Computed values

r²SCAN gives Hf2IrAl3 in P6_3/mmc an absolute value of the nuclear quadrupole coupling constant of iridium of 144 MHz and an Ir NQR frequency ν_NQR (highest line) of 72.2 MHz.